Calculated properties

At the DFT-HSE06 level, (V_O + N) near the interface of β-Ga2O3(-201) with overlying amorphous Al2O3 (d_int = 0.7 Å (in a-Al2O3, from interface #2)) (remark: one site in one model; shallow levels aren't counted; includes a wider rearrangement of the stack; a more oxidized form may be more stable) shows an equilibrium charge state for E_F at E_V of β-Ga2O3 of 5 e and a most stable charge state q with Fermi level at the conduction-band minimum of β-Ga2O3 of -1 e.
According to DFT-r2SCAN, V_O near the a-SiO2/β-Ga2O3(010) interface (distance to interface 1 = 1.5 Å, in a-SiO2, Si coordination number 2) (remark: one site in one model; shallow levels aren't counted; includes a wider rearrangement of the stack) has an equilibrium charge state for E_F at E_V of β-Ga2O3 of 2 e and a most stable charge state q with Fermi level at the conduction-band minimum of β-Ga2O3 of 0.00 e.